DFT results

Q: What does transition-state theory on ωB97M-V//r2SCAN+rVV10 give for isopropoxodimethylaluminium adsorbed on a full inhibitor layer of (dimethylamino)trimethylsilane (bound by SiMe3(NMe2) + H* → SiC3H9* + C2H7N; 2.7 per nm²), less one molecule per cell, on a-Al2O3 slab with 7.2 surface OH per nm² (1.11 nm² cell) (remark: not checked against measurements; one patch of a glass that a learned potential made; the slab has a lower form; with estimated vibrations)?
A: The Arrhenius activation energy for molecular desorption (250 °C) is 2.28 eV, the log10 of the first-order rate constant for molecular desorption in s⁻¹ at 150 °C is -6.5, the log10 of the first-order rate constant for molecular desorption in s⁻¹ at 250 °C is -1.3 and the log10 of the first-order rate constant for molecular desorption in s⁻¹ at 350 °C is 2.2.